compound & symmetry & theory & remark & mixing energy relative to YH$_{3}$O$_{3}$ and LaH$_{3}$O$_{3}$ in the P63/m structure [meV/atom] \\
\hline
LaYH$_{6}$O$_{6}$ & P$\bar{6}$ & SevenNet-0 (machine-learned potential) & doubtful: the cell and its end members may not have kept one structure & 8.768 \\